{"compound": "titanium oxyfluoride", "space_group": "P-6m2", "system": "element: K", "method": "r²SCAN", "mean binding energy of potassium in the interstices [eV atom⁻¹]": 2.75, "average open-circuit voltage (OCV) for K insertion [V]": 2.75, "volume increase of the K-filled structure relative to the unfilled host [%]": 1.8, "potassium atoms accommodated per host formula unit": 0.33, "energy of the K-filled structure relative to competing phases [meV atom⁻¹]": 24}